Calculated properties

## β-Si3N4, germanium-boron pair (Ge_Si–B_Si), charge 0, spin 1/2, about Cs symmetry, nucleus: Ge with 4 N at 1.81 to 1.89 Å, part of the defect, 1.89 Å from the atom with the most spin
DD-PBE0 on HSE06 geometries results
e²qQ/h of ⁷³Ge: 17.1 MHz
spin density integrated over the atom's Voronoi cell: -0.005 electrons